We ran PBE0-D3(BJ)//ωB97X-D3(BJ) on the gas-phase dissociation NbF2Cl → NbF2 + Cl (remark: not checked against measurements) and found that its D_0 is 4.36 eV.